We ran rVV10 on SnCdO2 (space group P4mm) and found that its density is 6.091 g/cm³, its mean distance to the nearest neighbour is 2.245 Å, its lattice constant a is 4.030 Å, its lattice constant c is 4.417 Å and its mean distance from the Cd site to its 4 nearest neighbours is 2.244 Å.
We ran DFT-PBEsol on NiCo3Si4 (space group R3) and found that its density is 6.771 g/cm³, its mean distance to the nearest neighbour is 2.306 Å, its lattice constant a is 6.215 Å, its lattice constant c is 7.649 Å and its mean distance from the Ni site to its 13 nearest neighbours is 2.520 Å.
We ran DFT-PBEsol on Rh2Cu (space group I4/mcm) and found that its density is 11.16 g/cm³, its mean distance to the nearest neighbour is 2.421 Å, its lattice constant a is 5.961 Å, its lattice constant c is 4.512 Å and its mean distance from the Rh site to its 5 nearest neighbours is 2.532 Å.
We ran DFT-PBE on In4P2AsSb (space group Pmm2) and found that its density is 5.036 g/cm³, its mean distance to the nearest neighbour is 2.656 Å, its lattice constant a is 4.375 Å, its lattice constant b is 4.375 Å, its lattice constant c is 12.37 Å and its mean distance from the In site to its 4 nearest neighbours is 2.681 Å.
In experiments on GaSb (cubic, F-43m), the density is 5.613 g/cm³ (298 K). We ran DFT-PBE on 2H-GaSb and found that its density is 5.327 g/cm³, its mean distance to the nearest neighbour is 2.684 Å, its lattice constant a is 4.373 Å, its lattice constant c is 7.210 Å and its mean distance from the Ga site to its 4 nearest neighbours is 2.686 Å.
We ran DFT-PBE on IrPd (space group P-3m1) and found that its density is 16.70 g/cm³, its mean distance to the nearest neighbour is 2.731 Å, its lattice constant a is 2.756 Å, its lattice constant c is 13.54 Å and its mean distance from the Ir site to its 12 nearest neighbours is 2.742 Å.
When Pb2SnTiO6 (space group Imm2) is calculated with DFT-PBEsol, the density is 8.622 g/cm³, the mean distance to the nearest neighbour is 2.047 Å, the lattice constant a is 5.705 Å, the lattice constant b is 7.995 Å, the lattice constant c is 5.717 Å and the mean distance from the Sn site to its 6 nearest neighbours is 2.067 Å.
When Ti3AgS3 (space group P63/mmc) is calculated with DFT (LDA), the density is 4.649 g/cm³, the mean distance to the nearest neighbour is 2.422 Å, the lattice constant a is 8.010 Å, the lattice constant c is 4.470 Å and the mean distance from the Ti site to its 11 nearest neighbours is 2.762 Å.
When K2SnCl6 (Fm-3m) is measured, the density is 2.71 g/cm³ (cubic) and a = 9.98 Å (K2PtCl6 type). We ran DFT-PBEsol on cubic K2SnCl6 (space group Fm-3m) and found that its density is 2.788 g/cm³, its mean distance to the nearest neighbour is 2.675 Å, its lattice constant a is 9.918 Å and its mean distance from the Sn site to its 6 nearest neighbours is 2.438 Å.
As measured, MgTe (F-43m) has a = 6.42 Å (zincblende). As measured, MgTe (wurtzite, P63mc) has a density of 3.85 g/cm³. When zinc-blende MgTe is calculated with DFT-PBEsol, the density is 3.776 g/cm³, the mean distance to the nearest neighbour is 2.789 Å, the lattice constant a is 6.441 Å and the mean distance from the Mg site to its 4 nearest neighbours is 2.789 Å.
When Sr2SnTiO6 (space group Pmm2) is calculated with DFT-PBEsol, the density is 5.750 g/cm³, the mean distance to the nearest neighbour is 2.090 Å, the lattice constant a is 3.982 Å, the lattice constant b is 7.919 Å, the lattice constant c is 4.010 Å and the mean distance from the Sn site to its 6 nearest neighbours is 2.016 Å.
Experimentally, CaCl2 (Pnnm) has a density of 2.15 g/cm³ (given as specific gravity). We ran DFT-PBEsol on CaCl2 (space group Fm-3m) and found that its density is 2.536 g/cm³, its mean distance to the nearest neighbour is 2.868 Å, its lattice constant a is 6.624 Å and its mean distance from the Cl site to its 4 nearest neighbours is 2.868 Å.